Simulation summary

When Ca2Cu3Sb [No. 166] is calculated with PBEsol+SOC, the density of electronic states g(E) within roughly 0.2 eV on either side of the Fermi level is 0.478 states/eV per atom. We ran HISS on ZrZnIn [No. 194] and found that its density of electronic states g(E) within roughly 0.2 eV on either side of the Fermi level is 0.728 states/eV per atom. We ran GGA-PBEsol on WTaNbRu3 [P4mm] and found that its density of electronic states g(E) within roughly 0.2 eV on either side of the Fermi level is 0.988 states/eV per atom, its G_Hill is 69.79 GPa, its polycrystalline Young's modulus (Hill) is 192.1 GPa, its elastic constant C11 is 363.4 GPa, its elastic constant C12 is 155.0 GPa and its elastic constant C13 is 236.3 GPa. We ran rVV10 on SnTa2S4Se2 [No. 12] and found that its density of electronic states g(E) within roughly 0.2 eV on either side of the Fermi level is 0.238 states/eV per atom, its G_Hill is 21.85 GPa, its polycrystalline Young's modulus (Hill) is 55.42 GPa and its Poisson's ratio (Hill) is 0.268.